Crystal; System; Theory; Remark; XPS chemical shift ΔE_b of the Zn 2p level relative to its mean in the defect-free film [eV]
amorphous multicomponent oxide with In, Ga and Zn cations in a mole ratio of 1:1:4; "Zn atom (with a share of the trapped electrons; neighbours O at 1.87, 2.00 and 2.49 Å; nearest metal Zn at 2.48 Å; 1.58 Å from the defect) at an O vacancy holding one H (charge -1; as H on metal; the missing O was bonded to 1 In, 1 Ga and 2 Zn; nearest metals Zn at 1.6 Å, In at 1.6 Å, Zn at 2.1 Å, Zn at 2.4 Å and Ga at 2.9 Å)"; HSE06 ΔSCF on r2SCAN geometries; "not checked against measurements; a learned potential made the glass; it may ionize in a larger cell; metals trap two of the electrons, and in HSE06 such forms are almost never as stable as charge +1; without the cell's charged background, about 0.2 eV higher per unit of positive charge"; 0.00
amorphous multicomponent oxide with In, Ga and Zn cations in a mole ratio of 2:1:1; "Zn atom (neighbours O at 1.89, 1.90, 1.95 and 1.98 Å; nearest metal Zn at 2.70 Å; 2.35 Å from the defect) at an O vacancy (charge +2; the missing O was bonded to 2 In and 1 Zn; nearest metals In at 2.2 Å, Zn at 2.4 Å, In at 2.4 Å, In at 3.1 Å and Zn at 3.2 Å)"; HSE06 ΔSCF on r2SCAN geometries; "not checked against measurements; a learned potential made the glass; without the cell's charged background, about 0.2 eV higher per unit of positive charge"; 0.15
amorphous gallium-zinc oxide (1:5 Ga:Zn); "Zn atom (with a share of the trapped electrons; neighbours O at 1.91, 2.05 and 2.37 Å; nearest metal Zn at 2.50 Å; 2.4 Å from the defect) at interstitial H (charge -1; as a hydroxyl; nearest metals Zn at 2.3 Å, Zn at 2.4 Å, Ga at 2.5 Å, Zn at 2.5 Å and Zn at 2.6 Å)"; HSE06 ΔSCF on r2SCAN geometries; "not checked against measurements; a learned potential made the glass; it may ionize in a larger cell; metals trap two of the electrons, and in HSE06 such forms are almost never as stable as charge +1; includes a lasting rearrangement of the glass; without the cell's charged background, about 0.2 eV higher per unit of positive charge"; -0.29
amorphous indium-zinc oxide (1:2 In:Zn); "Zn atom (with a share of the trapped electrons; neighbours O at 1.99, 2.06 and 2.18 Å; nearest metal Zn at 2.65 Å; 3.79 Å from the defect) at interstitial H (charge -1; as a hydroxyl; nearest metals Zn at 2.4 Å, In at 2.4 Å, In at 2.8 Å, Zn at 3.0 Å and In at 3.0 Å)"; r2SCAN ΔSCF; "not checked against measurements; a learned potential made the glass; it may ionize in a larger cell; metals trap two of the electrons, and in HSE06 such forms are almost never as stable as charge +1; without the cell's charged background, about 0.2 eV higher per unit of positive charge"; 0.52